{"compound": "a single Al adatom at a B step (with a triangular microfacet) of Co(0001)", "method": "transition-state theory on RPBE", "remark": "the same calculation in r2SCAN+rVV10 missed its lab check on barriers; the prefactor is assumed, and may be tenfold off", "kex,down per path (T = 25 °C) [s⁻¹]": 770000, "kex,down per path (T = 100 °C) [s⁻¹]": 1.5e+07, "kex,down per path (T = 250 °C) [s⁻¹]": 4.6e+08, "kex,down per path (T = 400 °C) [s⁻¹]": 3e+09}
{"compound": "adsorbed Mo monomer at a type-B step (triangular microfacet) on Rh(111)", "method": "transition-state theory on r²SCAN+rVV10 with PBEsol's prefactor", "remark": "this method missed its lab check on barriers; the adatom is metastable, as it's lower once it enters or rearranges the surface; the slab's magnetism may be an artefact; the prefactor is assumed, and may be tenfold off; only a scale, as the barrier is under 3 kT", "kex,down per path (T = 25 °C) [s⁻¹]": 3.9e+11, "kex,down per path (T = 100 °C) [s⁻¹]": 6e+11, "kex,down per path (T = 250 °C) [s⁻¹]": 9.8e+11, "kex,down per path (T = 400 °C) [s⁻¹]": 1.3e+12}
{"compound": "a single Cu adatom at a B step (with a triangular microfacet), with Mn in every second site of its edge, of Cu(111)", "method": "transition-state theory on r²SCAN+rVV10 with PBEsol's prefactor", "remark": "this method missed its lab check on barriers; the added element's arrangement is assumed; the prefactor is assumed, and may be tenfold off; only a scale, as the barrier is under 3 kT", "kex,down per path (T = 250 °C) [s⁻¹]": 1.3e+11, "kex,down per path (T = 400 °C) [s⁻¹]": 2.3e+11}
{"compound": "single Ru adatom at a square-microfacet (A-type) step on Ru(0001) with In occupying every third site along its edge", "method": "transition-state theory on RPBE with PBEsol's prefactor", "remark": "the same calculation in r2SCAN+rVV10 missed its lab check on barriers; the adatom is metastable, as it's lower once it enters or rearranges the surface; the added element's arrangement is assumed; the prefactor is assumed, and may be tenfold off", "kex,down per path (T = 25 °C) [s⁻¹]": 16000, "kex,down per path (T = 100 °C) [s⁻¹]": 740000, "kex,down per path (T = 250 °C) [s⁻¹]": 5.9e+07, "kex,down per path (T = 400 °C) [s⁻¹]": 6.8e+08}
{"compound": "a single Mo adatom at a close-packed step of Ir(100)", "method": "transition-state theory on r²SCAN+rVV10", "remark": "this method missed its lab check on barriers; the prefactor is assumed, and may be tenfold off", "kex,down per path (T = 25 °C) [s⁻¹]": 6.9e-07, "kex,down per path (T = 100 °C) [s⁻¹]": 0.0040, "kex,down per path (T = 250 °C) [s⁻¹]": 79, "kex,down per path (T = 400 °C) [s⁻¹]": 19000}
{"compound": "single Ni adatom at a close-packed step on vicinal Mo(110)", "method": "transition-state theory on r²SCAN+rVV10", "remark": "this method missed its lab check on barriers; the slab's magnetism may be an artefact; the prefactor is assumed, and may be tenfold off", "kex,down per path (T = 25 °C) [s⁻¹]": 6.3e-05, "kex,down per path (T = 100 °C) [s⁻¹]": 0.12, "kex,down per path (T = 250 °C) [s⁻¹]": 680, "kex,down per path (T = 400 °C) [s⁻¹]": 81000}
{"compound": "one W adatom at the A step of Pt(111), the step with a square microfacet", "method": "transition-state theory on r²SCAN+rVV10 with PBEsol's prefactor", "remark": "this method missed its lab check on barriers; the adatom is metastable, as it's lower once it enters or rearranges the surface; the slab's magnetism may be an artefact; the prefactor is assumed, and may be tenfold off; only a scale, as the barrier is under 3 kT", "kex,down per path (T = 25 °C) [s⁻¹]": 2.1e+12, "kex,down per path (T = 100 °C) [s⁻¹]": 2.4e+12, "kex,down per path (T = 250 °C) [s⁻¹]": 2.8e+12, "kex,down per path (T = 400 °C) [s⁻¹]": 3.1e+12}
{"compound": "single Al adatom at an Si-substituted B-type step of Al(111), with every second edge atom replaced by Si", "method": "transition-state theory on r²SCAN+rVV10", "remark": "this method missed its lab check on barriers; the added element's arrangement is assumed; the prefactor is assumed, and may be tenfold off", "kex,down per path (T = 25 °C) [s⁻¹]": 1.4e+11}